{"compound": "LaBi₃Se₆", "space_group": "P2₁/m", "method": "r2SCAN+rVV10", "number of 5d electrons per lanthanum atom in filled states": 1.8, "number of 4f electrons per lanthanum atom in filled states": 0.2, "VBM-referenced center of mass of the occupied La 4f partial DOS [eV]": -1.43, "number of 6s electrons per bismuth atom in filled states": 2.0, "VBM-referenced center of mass of the occupied Bi 6s partial DOS [eV]": -10.34, "number of 6p electrons per bismuth atom in filled states": 2.3}
{"compound": "V₃Ni₅", "space_group": "Cmmm", "method": "r2SCAN", "mean atomic volume [Å3/atom]": 11}
{"compound": "CaHgCdF₆", "space_group": "P4₂nm", "method": "r2SCAN", "nearest-neighbour bond length d(Cd–F) [Å]": 2.21, "nearest-neighbour bond length d(Ca–F) [Å]": 2.24, "nearest-neighbour bond length d(Hg–F) [Å]": 2.27}
{"compound": "La₃Cu₂In₄", "space_group": "C2/m", "method": "r2SCAN", "formation energy per atom [eV per atom]": -0.5}
{"compound": "CaNi₆Si₄", "space_group": "P6̄m2", "method": "r2SCAN", "shear modulus of elasticity [GPa]": 72.3, "Young's modulus E [GPa]": 190, "Poisson ratio": 0.32, "calculated density [g/cc]": 6.11, "incompressibility K [GPa]": 172, "universal anisotropy index A^U": 0.08}
{"compound": "C₁₇H₁₂FN₃OS₂", "space_group": "P1̄", "method": "r2SCAN+rVV10", "m_e* [m₀]": 12.00}
{"compound": "Sr₃Al₅", "space_group": "P6₃/mmc", "method": "r2SCAN", "unscreened plasma frequency [eV]": 3.19, "rms Fermi velocity ⟨v_F²⟩^(1/2) [×10⁵ m/s]": 5.40, "ρ_0λ product [×10⁻¹⁶ Ω m²]": 27.0, "smallest principal plasma frequency [eV]": 3.00, "largest intraband plasma frequency [eV]": 3.27, "figure of merit ρλ along the optimal transport axis [×10⁻¹⁶ Ω m²]": 26.0}
{"compound": "Bi₂CdRhO₆", "space_group": "R3", "method": "r2SCAN", "mean atomic volume [Å3/atom]": 14}
{"compound": "AcNiF₆", "space_group": "C2/m", "method": "r2SCAN+U shifted to the HSE06 gap", "real part of the refractive index for E ∥ b at 589 nm": 1.68, "refractive index along the c axis at 589 nm": 1.71, "index of refraction for 589 nm light polarized perpendicular to the bc-plane": 1.79}
{"compound": "Cs₂S₂O₆", "space_group": "P6₃mc", "method": "r2SCAN shifted to the HSE06 gap", "direct absorption onset at α = 1 μm⁻¹ [eV]": 7.09, "calculated absorption onset relative to the band gap [eV]": 0.14, "direct absorption onset at α = 10 μm⁻¹ [eV]": 7.21, "α_dir(589 nm) [per μm]": 0.00, "ideal PCE at 0.5 μm absorber thickness (direct transitions only) [%]": 0.0}
{"compound": "TlBr5", "space_group": "Cm", "method": "r2SCAN+rVV10", "energy above hull (E_hull) [meV/atom]": 84, "E_coh [eV per atom]": 1.93, "calculated density [g/cc]": 4.81, "formation energy with SOC [eV per atom]": -0.270}
{"compound": "CrVO4-type FePO₄", "method": "r2SCAN+U", "mean Bader atomic volume of iron [Å3]": 7.7, "mean Bader atomic volume of phosphorus [Å3]": 2.8, "mean Bader atomic volume of oxygen [Å3]": 13.6}